DFT (r2SCAN) gives Te4 Ti2 V1 [C2/m] a formation energy from the elements of -0.81 eV per atom.
DFT-PBEsol gives the (11-2) surface of Y2PtGe [P21/m] an E_vac − E_F of 3.77 eV.